| Formula | Symmetry | System | Functional | Result |
|---|---|---|---|---|
| MgZnCl4 (magnesium zinc chloride) | C2/m, #12 | -1.6% (100) biaxial strain | HSE06@PBE | calculated Eg 5.95 eV |
| RbBe3CoF9 (rubidium beryllium cobalt fluoride) | P-6c2, #188 | - | r²SCAN | total magnetic moment per atom 0.21 Bohr magnetons per atom |